Computed values

LDA predicts that Zr3Hf2TiGe2P (space group Amm2) (remark: doubtful: it includes the strain energy of another functional's geometry) has a formation energy from the elements of -0.96 eV/atom. MACE-MPA-0 (machine-learned potential) gives Hg4Mg8Te7SSe4 (space group P3m1) a formation energy from the elements of -0.73 eV/atom. rVV10 gives In3Ga5Se4S4 (space group Pm) a formation energy from the elements of -0.60 eV/atom. SCAN gives Ca4MgSTe4 (space group No. 71) (remark: doubtful: it includes the strain energy of another functional's geometry) a formation energy from the elements of -1.73 eV/atom. MS1 predicts that SrYAgSSe2 (space group Cmcm) (remark: doubtful: it includes the strain energy of another functional's geometry) has a formation energy from the elements of -1.66 eV/atom. HSE06 gives CaCuGaPd (space group No. 160) (remark: doubtful: it includes the strain energy of another functional's geometry) a formation energy from the elements of -0.57 eV/atom. r2SCAN+D3(BJ) predicts that AlCu2Se2Te (space group No. 36) has a formation energy from the elements of -0.42 eV/atom. HSE06 gives As8Ge2PbSnZn4 (space group No. 5) a formation energy from the elements of -0.22 eV/atom. PBEsol predicts that CoFe2Ni (space group No. 47) has a formation energy from the elements of 0.01 eV/atom. PBEsol predicts that Co4IrTi (space group No. 216) has a formation energy from the elements of -0.23 eV/atom. HSE06 gives Ir2TaZr (space group No. 123) (remark: doubtful: it includes the strain energy of another functional's geometry) a formation energy from the elements of -0.81 eV/atom. LDA predicts that ordered TiIn0.8Al0.2 (space group No. 123) (remark: doubtful: it includes the strain energy of another functional's geometry) has a formation energy from the elements of -0.28 eV/atom. PBEsol predicts that SrCaS4 (space group P4/nbm) has a formation energy from the elements of -1.45 eV/atom. PBEsol predicts that Mo6Ta (space group No. 148) has a formation energy from the elements of -0.06 eV/atom. LDA gives Ga2Ni5Sb (space group No. 139) (remark: doubtful: it includes the strain energy of another functional's geometry) a formation energy from the elements of -0.25 eV/atom. r2SCAN gives As4GaIn6P3 (space group No. 160) a formation energy from the elements of -0.38 eV/atom. PBEsol predicts that Au3Pd4Sc (space group No. 139) has a formation energy from the elements of -0.49 eV/atom. rVV10 predicts that PtS2Cl2 (space group C2/m) has a formation energy from the elements of -0.53 eV/atom. PET-OMat-S (machine-learned potential) predicts that Au3S2Se2Ta (space group No. 35) has a formation energy from the elements of -0.35 eV/atom. PET-OMAD-S (machine-learned potential) predicts that N10NbTi8W (space group No. 65) has a formation energy from the elements of -1.68 eV/atom. PBEsol predicts that Fe3Ga2 (space group No. 166) has a formation energy from the elements of -0.14 eV/atom. HSE06 gives FeNi5 (space group No. 123) (remark: doubtful: it includes the strain energy of another functional's geometry) a formation energy from the elements of -0.05 eV/atom. r2SCAN predicts that Hf3K4S8Ti (space group No. 166) has a formation energy from the elements of -1.68 eV/atom. r2SCAN gives CoHfMnNb (space group No. 216) a formation energy from the elements of -0.13 eV/atom. SevenNet-0 (machine-learned potential) predicts that ordered Fe2Se0.5S2.5 (space group No. 5) (remark: doubtful: it relaxed to a cell whose proportions differ from the given one's by over 8%) has a formation energy from the elements of -0.40 eV/atom. r2SCAN+rVV10 predicts that CCa4Fe4N3P4 (space group No. 107) has a formation energy from the elements of -0.85 eV/atom. r2SCAN predicts that RuV11 (space group No. 71) has a formation energy from the elements of -0.13 eV/atom. BEEF-vdW gives Hf3Mn2Pd (space group No. 123) (remark: doubtful: it includes the strain energy of another functional's geometry) a formation energy from the elements of -0.38 eV/atom. LDA gives a two-dimensional (2D) nanosheet of Mo2S3Se3Ta (space group No. 8) (1-layer) (remark: doubtful: it includes the strain energy of another functional's geometry) a formation energy from the elements of -0.88 eV/atom. PBEsol gives Fe5Si (space group P-3m1) a formation energy from the elements of -0.25 eV/atom. PBEsol predicts that MnNi3Te2Se2 (space group Cmm2) has a formation energy from the elements of -0.26 eV/atom. PBEsol gives GeSe6SiSn (space group No. 5) a formation energy from the elements of -0.27 eV/atom.